crystal & symmetry & case & experiment & theory & remark & result \\
\hline
Ti$_{3}$ScN$_{4}$ & R$\bar{3}$m & Nb$_{\mathrm{Ti}}$ (site 1 of 2), 16.7% Nb & - & AM05 & - & N(E) within ~0.4 eV of E$_{F}$ 0.344 states/eV per atom \\
Pb2HfTiO6 & Amm2 & - & - & PBE & doubtful & lattice parameter along the a axis 4.045 Å; cell parameter along the b axis 8.042 Å; lattice constant c 8.554 Å \\
Heusler Ni$_{2}$MnSb & - & - & saturation moment per atom 0.88 μB (L21, spontaneous magnetisation at 4.2 or 5 K) & WC & - & total magnetic moment per atom 1.0 μB per atom \\
ZnCdSeTe (11$\bar{2}$0) & P3m1 & 8.6 Å film & - & PBE & - & electron affinity χ 3.8 eV \\
Mg$_{2}$NaKAs$_{2}$ & P4mm & V$_{\mathrm{K}}^{×}$, 24-atom cell & - & HSEsol & doubtful & net spin magnetic moment per cell 1 Bohr magnetons \\
Ba3SrS6 & Imm2 & - & - & PET-OMat-S+D3(BJ) (machine-learned potential) & doubtful: the cell and its end members may not have kept one structure & formation energy referenced to the I41md phases of Ba$_{2}$S$_{3}$ and Sr$_{2}$S$_{3}$ 2.742 meV/atom \\
gamma-AlH$_{3}$ (010) & - & 11.0 Å film & - & PBE & doubtful: it includes the strain energy of another functional's geometry & E$_{surf}$ 0.5 J/m2 \\
GaInS$_{2}$ & P$\bar{6}$m2 & - & - & PET-OMat-S+D3(BJ) (machine-learned potential) & - & G$_{Hill}$ 18.11 GPa; Young's modulus E in the Hill approximation 45.76 GPa; elastic modulus C$_{11}$ 87.82 GPa; elastic modulus C$_{12}$ 26.76 GPa; elastic modulus C$_{13}$ 11.56 GPa; elastic modulus C$_{33}$ 40.77 GPa \\
WSiC$_{2}$ & P3m1 & Si$_{\mathrm{W}}^{×}$ (site 1 of 2), 32-atom cell & - & PBEsol & - & N(E) within ~0.4 eV of E$_{F}$ 0.310 states/eV per atom \\
GeSiO$_{4}$ & P$\bar{4}$2$_{1}$m & B$_{\mathrm{Ge}}$, 1 in 4 & - & LDA & - & substitutional energy 2.2 eV \\
SnSiSe4 & - & sheet & - & RPBE+D3 & doubtful & vacuum work function 5.3 eV \\
SrCl$_{2}$ (010) & Pnnm & 6.6 Å film & - & PBEsol & - & average nearest-neighbor distance 2.797 Å; film thickness (nucleus to nucleus) 5.690 Å; minimum interatomic distance 2.788 Å \\